scheelite-type hafnium germanate / PET-MAD corrected by r2SCAN / thermal expansion anisotropy (α$_{max}$ − α$_{min}$ along the cell axes) from 300 K to 1200 K in MD with a DFT-corrected potential 4.0 10⁻⁶/K / absolute value of the average linear CTE (300–1200 K) 7.35 10⁻⁶/K
Sc$_6$IrO$_{12}$ (space group R$\bar{3}$) / PET-OMat corrected by r2SCAN / thermal expansion anisotropy (α$_{max}$ − α$_{min}$ along the cell axes) from 300 K to 1200 K in MD with a DFT-corrected potential 2.8 10⁻⁶/K / absolute value of the average linear CTE (300–1200 K) 10.6 10⁻⁶/K
MnPd$_3$O$_8$ (space group R$\bar{3}$m) / PET-OMat corrected by r2SCAN / thermal expansion anisotropy (α$_{max}$ − α$_{min}$ along the cell axes) from 300 K to 1200 K in MD with a DFT-corrected potential 0.3 10⁻⁶/K / absolute value of the average linear CTE (300–1200 K) 7.9 10⁻⁶/K